| Crystal | System | Theory | Remark | Transition-state energy relative to the separately adsorbed reactants [eV] |
|---|---|---|---|---|
| the reaction RhCl(CO)2* + O* → RhCl(CO)* + CO2* on Rh(111) | - | rev-vdW-DF2 | this method missed its lab check; the saddle is only one stage's, and another may be higher; a lower path, on which other bonds change too, may exist; DFT didn't follow the whole path | 1.65 |
| surface reaction MoOF4(ads) + AlH2(ads) → MoOF3(ads) + AlH2F(ads) on Mo(110) | - | r2SCAN+rVV10//rev-vdW-DF2 | the same calculation in rev-vdW-DF2 missed its lab check | 0.28 |
| CH3C(C)CCH2* + O* → CH3C(C)CCH* + OH* step on the (0001) surface of Ru | - | r2SCAN+rVV10//rev-vdW-DF2 | the same calculation in rev-vdW-DF2 missed its lab check | 1.54 |
| reaction Ir(cod)(Cp)* + H* → Ir(cod)* + CpH* on Ir(111) | cod: 1,5-cyclooctadiene | rev-vdW-DF2 | this method missed its lab check; the path may rise further; only an estimate, as no saddle converged | 1.19 |